{"formula": "free-standing HfO2 slab (parent phase: polar orthorhombic Pca21, orientation: (101), cation layers: 8)", "case": "polar axis c, with 3 HF taken up on each face per 36 Å² cell", "xc": "r2SCAN+rVV10", "remark": "not checked against measurements; it may have no barrier to the lower form; only metastable", "effective coordination number in cation layer 7 (counted from the polarization's positive face)": 6.4, "effective coordination number in cation layer 8 (counted from the polarization's positive face)": 6.2}
{"formula": "a free-standing (101) film of 12 cation layers cut from polar orthorhombic (Pca21) ZrO2", "case": "polar axis c, 1×2 cell, with 1 × (O²⁻ added on the positive face and O²⁻ taken off on the negative face) per 74 Å² cell", "xc": "r2SCAN+rVV10", "remark": "not checked against measurements", "effective coordination number in cation layer 7 (counted from the polarization's positive face)": 6.8, "effective coordination number in cation layer 8 (counted from the polarization's positive face)": 6.7, "effective coordination number in cation layer 9 (counted from the polarization's positive face)": 6.8, "effective coordination number in cation layer 10 (counted from the polarization's positive face)": 6.7, "effective coordination number in cation layer 11 (counted from the polarization's positive face)": 6.2, "effective coordination number in cation layer 12 (counted from the polarization's positive face)": 5.0}